compound & symmetry & case & functional & remark & result \\
\hline
diamond-cubic Ge & Fd-3m & interstitial Ge, at the measured lattice, charge +1, spin 1/2, about Cs symmetry, nucleus: Ge with 4 Ge at 2.44 to 2.45 Å, 5.68 Å from the atom with the most spin, mean of 2 alike & DD-PBE0 on HSE06 geometries & this charge is never the stable one & ∫(ρ↑ − ρ↓) dV over the atom's Voronoi cell 0.022 electrons \\
vacuum-separated Hf0.5Zr0.5O2 (100) slab containing 6 cation planes and constructed from the non-centrosymmetric orthorhombic structure (space group Pca2_1) & - & polar axis c, Hf and Zr in alternate planes, with 3 H2O taken up on each face per 26 Å² cell & r2SCAN+rVV10 & not checked against measurements & vertical distance from cation layer 1 to cation layer 2, counted from the surface with positive bound charge 2.636 Å; vertical distance from cation layer 2 to cation layer 3, counted from the surface with positive bound charge 2.626 Å; vertical distance from cation layer 3 to cation layer 4, counted from the surface with positive bound charge 2.625 Å; vertical distance from cation layer 4 to cation layer 5, counted from the surface with positive bound charge 2.624 Å; vertical distance from cation layer 5 to cation layer 6, counted from the surface with positive bound charge 2.629 Å \\
CH3CH(CH2)CH3 adlayer on the Al-terminated Al3Ta(110) surface & - & 1.4 nm² cell & RPBE//rev-vdW-DF2 & not checked against measurements & average formation energy per adsorbate at a coverage of 0.7 nm⁻², relative to gas-phase CH4 and H2 3.22 eV; average formation energy per adsorbate at a coverage of 1.4 nm⁻², relative to gas-phase CH4 and H2 3.18 eV; average formation energy per adsorbate at a coverage of 2.2 nm⁻², relative to gas-phase CH4 and H2 3.25 eV; average formation energy per adsorbate at a coverage of 2.9 nm⁻², relative to gas-phase CH4 and H2 3.26 eV; average formation energy per adsorbate at a coverage of 3.6 nm⁻², relative to gas-phase CH4 and H2 3.37 eV; average formation energy per adsorbate at a coverage of 4.3 nm⁻², relative to gas-phase CH4 and H2 3.55 eV \\
amorphous In-Ga-Zn oxide (In:Ga:Zn = 2:1:2) & - & In atom (with a share of the trapped electrons; neighbours O at 2.17, 2.24, 2.24 and 2.30 Å; nearest metal Zn at 2.71 Å; 3.9 Å from the defect) at interstitial H (charge -1; as a hydroxyl; nearest metals In at 2.6 Å, Zn at 2.7 Å, In at 2.7 Å, In at 2.7 Å and In at 2.8 Å) & HSE06 ΔSCF on r2SCAN geometries & not checked against measurements; a learned potential made the glass; it may ionize in a larger cell; metals trap two of the electrons, and in HSE06 such forms are almost never as stable as charge +1; includes a lasting rearrangement of the glass; without the cell's charged background, about 0.2 eV higher per unit of positive charge & XPS chemical shift ΔEb of the In 3d level relative to its mean in the defect-free film -0.94 eV \\
the gas-phase reaction Ir(hfac)(cod) + H2 → IrH(cod) + Hhfac & - & cod: 1,5-cyclooctadiene, hfac: hexafluoroacetylacetonato & transition-state theory on PBE0-D3(BJ) & not checked against measurements; the saddle lies below the separated products; oxidative addition wasn't searched & log10 of the pseudo-first-order rate constant in s⁻¹ at 100 Pa of co-reactant and 200 °C -10.3; log10 of the pseudo-first-order rate constant in s⁻¹ at 100 Pa of co-reactant and 300 °C -6.5; log10 of the pseudo-first-order rate constant in s⁻¹ at 100 Pa of co-reactant and 400 °C -3.9 \\
zinc-blende InAs & F-43m & interstitial W & r2SCAN+rVV10 & this charge state isn't settled & Bader charge of the W atom in charge state +3 0.71 e \\
bare Ru(0001) & - & reaction SiH3(NiPr2) → SiH2(NiPr2)* + H* (SiH3(NiPr2) = (diisopropylamino)silane) at a full inhibitor layer of (dimethylamino)trimethylsilane (bound by SiMe3(NMe2) → SiC5H14N* + ½ H2; 1.9 per nm²), 1.57 nm² cell, gas at 10 Pa & transition-state theory on rev-vdW-DF2//r2SCAN+rVV10 & not checked against measurements; other bonds change too; the inhibitors move aside, over an unknown barrier; with estimated vibrations & log10 of the net rate per site in s⁻¹ at 150 °C, for this reaction in the absence of competing ones 4.3; log10 of the net rate per site in s⁻¹ at 250 °C, for this reaction in the absence of competing ones 4.3; log10 of the net rate per site in s⁻¹ at 350 °C, for this reaction in the absence of competing ones 4.3 \\
clean InN (10-10) & - & reaction Sc (adatom) + In (top layer) → Sc (top layer) + In (adatom) (incorporation of an adatom), 1.61 nm² cell & RPBE//r2SCAN+rVV10 & not checked against measurements & incorporation energy (negative if favourable) -1.77 eV \\
the gas-phase reaction MnBr2 → MnBr + Br & - & - & a collision-limit estimate on r2SCAN-D4//PBE0-D3(BJ) & not checked against measurements & log10 of an upper bound on the high-pressure rate constant in s⁻¹ at 200 °C -25.5; log10 of an upper bound on the high-pressure rate constant in s⁻¹ at 300 °C -18.1; log10 of an upper bound on the high-pressure rate constant in s⁻¹ at 400 °C -12.9 \\
2H-phase WS2 (P63/mmc) with 6.25% substitution of Br for S (dopant density 2.3×10²¹ cm⁻³) & - & bulk layered crystal, periodic array of neutral dopants, at the undoped r2SCAN+rVV10 lattice, no spin-orbit coupling & HSE06 on r2SCAN+rVV10 geometries & not checked against measurements; the sampled k-points may miss some valleys & Fermi level position above the CBM (pristine host, same electron density, compensating jellium) 0.277 eV \\
[WO4]²⁻(aq) + C2H2O4(aq) ⇌ [WO2(C2O4)(OH)2]²⁻(aq) & - & ligand, in any protonation state: oxalate & PBE0-D3(BJ)/SMD//B3LYP-D4 with no outer waters & not checked against measurements, and ωB97M-V/SMD's mean absolute error on binding constants is 8.1 log units & log_10 K (25 °C) 14.1 \\
SiC & P63mc & Ge on C's site at the double Shockley stacking fault (6,2) on (0001), 4H polytype, Zhdanov numbers counted towards the Si face, charge 0 & r2SCAN (VASP) & not checked against measurements & E_seg (site nearest the SF plane vs. bulk k site, negative = bound) 0.025 eV; ΔE_seg (most stable site near the fault vs. bulk cubic site, < 0 if bound) 0.015 eV \\
an extra Mn atom in amorphous SiO2 & - & mean over cells' lowest sites & r2SCAN+rVV10 on r2SCAN geometries & not checked against measurements; a learned potential made the glass; inside a band & charge-state transition level (+2/+3) referenced to the VBM -1.33 eV \\
amorphous In-W-O (In:W = 5:1) & - & - & hybrid DFT (HSE06) & a learned potential made the glass; not checked against measurements; this method's gaps are too narrow, to judge by measurements on In-Ga-Zn oxides; larger cells give narrower gaps & theoretical band gap counting localized tail states as band states 2.80 eV \\
vacant O site in amorphous In–Zn oxide (In:Zn = 1:2) & - & mean over samples & DD-PBE0 + transition-state theory with r2SCAN prefactors & a learned potential made the glass; not checked against measurements & lg(D / cm² s⁻¹) at 100 °C, Fermi level at EC, with trapping at charge 0 -17.9; lg(D / cm² s⁻¹) at 200 °C, Fermi level at EC, with trapping at charge 0 -14.3; lg(D / cm² s⁻¹) at 300 °C, Fermi level at EC, with trapping at charge 0 -12.1; lg(D / cm² s⁻¹) at 400 °C, Fermi level at EC, with trapping at charge 0 -10.5 \\
gaseous IrH & - & name: iridium monohydride & ωB97X-D3(BJ) & - & Ir-H internuclear distance 1.555 Å \\
quartz (silica) & P3221 & silicon-site niobium, charge 0, spin 1/2, about C2 symmetry, nucleus: Si with 4 O at 1.61 Å, 3.22 Å from the atom with the most spin, mean of 2 alike & DD-PBE0 on HSE06 geometries & the isotropic part lacks core polarization & A_iso(²⁹Si) -4.23 MHz; b(²⁹Si) (A∥ = a + 2b) -0.79 MHz \\
amorphous In-Zn-O with In:Zn = 5:1 & - & In atom (bonded to 6 O; to 5 O without the defect; 2.92 Å from the defect) at interstitial H (charge -1; as a hydroxyl; nearest metals Zn at 2.5 Å, In at 2.6 Å, In at 2.8 Å, In at 2.9 Å and In at 2.9 Å) & DFT (r2SCAN) & such values missed their lab check, which had only other elements; a learned potential made the glass; it may ionize in a larger cell; metals trap two of the electrons, and in HSE06 such forms are almost never as stable as charge +1; includes a lasting rearrangement of the glass & ¹¹⁵In quadrupole coupling C_Q (eQV_zz/h) -195 MHz; quadrupolar asymmetry parameter ηQ 0.52 \\
gas-phase reaction Al(C2H5)F2 → Al(CH2)F2 + CH3 & - & - & CCSD(T)//PBE0-D3(BJ) & not checked against measurements & molar enthalpy of reaction at 298 K 342.1 kJ mol⁻¹ \\
polar orthorhombic Hf0.5Zr0.5O2 (space group 29) with cation-site Sm at 6.25% and compensating O vacancies on 1.56% of the O sublattice & - & stress-free, one quasi-random Hf15Zr15Sm2O63 cell & r2SCAN+rVV10 & - & ECN of Sm 6.4; mean interatomic distance from Sm to its bonded neighbors 2.320 Å; ECN of Hf 6.7; mean interatomic distance from Hf to its bonded neighbors 2.132 Å; ECN of Zr 6.6; mean interatomic distance from Zr to its bonded neighbors 2.141 Å \\
SiH3⁻ + As DEA channel of gaseous As(SiH3) & - & - & r2SCAN-D4//ωB97X-D3(BJ) & not checked against measurements & thermodynamic threshold energy at 0 K 1.17 eV \\
polar orthorhombic Hf0.5Zr0.5O2 (space group 29) with cation-site Sc at 6.25% and compensating O vacancies on 1.56% of the O sublattice & - & (001) film at +1% biaxial strain, one quasi-random Hf15Zr15Sc2O63 cell, lowest unconstrained path found for polarization reversal in 32 formula units & r2SCAN+rVV10 & - & transition-state cell volume normalised by the number of cation sites 34.28 Å³; theoretical E_gap (at the transition state) 4.0 eV \\
bare C54 TiSi2(001) surface & - & reaction Ru(tmm)(CO)3 → Ru(tmm)(CO)2* + CO* (Ru(tmm)(CO)3 = tricarbonyl(trimethylenemethane)ruthenium) at a full inhibitor layer of trimethoxy(propyl)silane (bound by Si(nPr)(OMe)3 → SiC5H13O2* + CH3O*; 1.3 per nm²), 1.57 nm² cell & r2SCAN+rVV10 & the inhibitors move aside, over an unknown barrier; the slab has a lower form & dTS(Ru–C), reacting atoms 3.88 Å; dTS(Ru–Ti), reacting atoms 2.94 Å; dTS(C–Si), reacting atoms 2.76 Å \\
gaseous SiF3(OiPr) & - & name: trifluoro(isopropoxy)silane & ωB97M-V//ωB97X-D3(BJ) & - & proportion of O 2p character in the vertically ionised molecular orbital 50 %; proportion of C 2p character in the vertically ionised molecular orbital 32 %; proportion of H 1s character in the vertically ionised molecular orbital 10 %; hole-orbital RMS radius (vertical ionisation) 1.6 Å \\
InGaZnO4 quenched into the amorphous state at 3 K ps⁻¹ & - & O atom (bonded to 1 In, 2 Ga and 1 Zn; 3.79 Å from the defect) at an O vacancy holding one H (charge -1; as H on metal; the missing O was bonded to 2 Ga and 2 Zn; nearest metals Zn at 1.3 Å, Zn at 1.6 Å, Ga at 2.3 Å, In at 2.8 Å and Ga at 3.2 Å) & DFT (r2SCAN) & such values missed their lab check; a learned potential made the glass; it may ionize in a larger cell; metals trap two of the electrons, and in HSE06 such forms are almost never as stable as charge +1; the sign means little, as η is near 1 & ¹⁷O quadrupole coupling C_Q (eQV_zz/h) -3.05 MHz; quadrupolar asymmetry parameter ηQ 0.90 \\
Sr substituting for Ba at the 180° domain wall on (100) in tetragonal BaTiO3 & - & with a and b clamped to SrTiO3, charge 0, defect at (0, 0, 0) of the non-polar parent's cell, one defect per 65 Å² of wall, wall moving held flat & HSE06 on r2SCAN+rVV10 geometries & not checked against measurements; may not be converged with the cell's length & energy barrier for the DW to step through the point defect, easy direction of motion 0.389 eV; Ea for the wall step through the defect, harder direction 0.429 eV; highest overall energy barrier for domain-wall motion past the defect in the easier direction 0.432 eV; overall activation energy for the domain wall to cross the defect, harder direction 0.432 eV; intrinsic domain-wall motion barrier (no defect) for the same wall area 0.413 eV \\
single Au atom adsorbed at a close-packed step of Cu(100) & - & - & r2SCAN+rVV10 & - & shortest distance to an Cu atom at the bottom of the step 2.55 Å; adatom Bader charge at the step's foot -0.41 e; size of the Hirshfeld local spin moment at the step foot 0.00 μ_B \\
monoclinic HfO2(010) between TiN(001) electrodes with 7.5 more O per nm² & - & Ti atom (bonded to 1 O at 1.95 Å and 5 N at 2.01 to 2.33 Å; 2.4 Å from the defect's centre; in the electrode's outer plane) at an O vacancy (2.1 Å into the monoclinic HfO2(010) from the electrode's outer plane) in a stack & PBEsol ΔSCF on r2SCAN geometries & atoms' shifts narrowly missed their lab check; one small model of the interface; includes a wider rearrangement of the stack & Ti 2p binding energy shift with respect to the same atom without the defect -0.11 eV; initial-state component of the Ti 2p CLS vs. the same atom in the defect-free cell -0.14 eV; final-state relaxation contribution to the Ti 2p BE shift vs. the same atom with no defect 0.03 eV \\
gas-phase dissociative electron attachment e⁻ + SeEtF → SeEt + F⁻ & - & - & B2GP-PLYP-D3(BJ)//ωB97X-D3(BJ) & not checked against measurements & thermodynamic threshold energy at 0 K 0.06 eV \\
aqueous reaction HF + H4O7Si4 (SMILES O[Si]12O[SiH]3O[SiH](O[SiH](O3)O1)O2) → H5FO7Si4 (SMILES O[SiH]1O[SiH]2O[SiH](O1)O[Si](O)(F)O2) & - & undissociated molecules at 1 mol/L in pure water, no explicit solvent & PBE0-D3(BJ)/SMD//B3LYP-D4 & checked against only a few measurements; the continuum hydrates HF too weakly & ΔG_rxn at 25 °C -79.7 kJ mol⁻¹ \\
Al & Fm-3m & Cu-Cu pair (Cu on Al's site), 108-site supercell, 2.89 Å apart, on lattice sites 2.82 Å apart, sharing 4 host neighbours & PBEsol on rescaled r2SCAN geometries & the same calculation in r2SCAN missed its lab check on indium's pairs in Cu and Ag; takes r2SCAN's k-mesh correction, which is too large for this functional; may not be converged with the k-mesh & E_bind (> 0 attractive, < 0 repulsive) 0.068 eV \\
single Hf adatom on 1L-MoS2 & - & - & rev-vdW-DF2 & the same calculation in r2SCAN+rVV10 missed its lab check on metal adatoms; the adatom is metastable, as it's lower once it enters or rearranges the surface & E_ads (vs. isolated atom, negative = bound) -2.901 eV \\